{"compound": "vacant O site in amorphous In–Ga–Zn oxide (In:Ga:Zn = 2:1:2)", "system": "161-atom sample no. 6", "method": "HISS + transition-state theory with r2SCAN prefactors", "remark": "a learned potential made the glass; not checked against measurements; the highest saddle's energy is only estimated; corrected for the glass's own relaxation", "Ea from an Arrhenius fit of the defect diffusivity over 100–400 °C, charge state +2 [eV]": 1.67, "log10 of the diffusion pre-exponential factor D0 in cm²/s, charge state +2, 100 to 400 °C": -1.7}
{"compound": "NHMe2/Ta(110) (bare surface)", "system": "coverage 0.81 per nm², intact", "method": "r2SCAN+rVV10", "d_min(N_ads-Ta_surf) [Å]": 2.31, "largest adsorption-induced change in C-N bond length [Å]": 0.028, "largest adsorption-induced change in C-H bond length [Å]": -0.013, "largest adsorption-induced change in N-H bond length [Å]": 0.010}